Simulation summary

Cd3MnO4 (Pmn21) by r2SCAN+U, harmonic → average phonon frequency of O (r2SCAN+U) 386 cm-1